First-principles data

| Crystal | Space group | Method | Maximum atomic magnetic moment μ_max [μ_B] | Saturation magnetic polarisation Js [T] | E(lowest non-FM order) − E(FM) [meV per magnetic atom] |
|---|---|---|---|---|---|
| V2TiLi3O6 | No. 12 | r2SCAN+U | 1.73 | 0.00 | -92 |
| Co2CsCl5 | No. 65 | r2SCAN+U+rVV10 | 2.65 | 0.00 | -59.9 |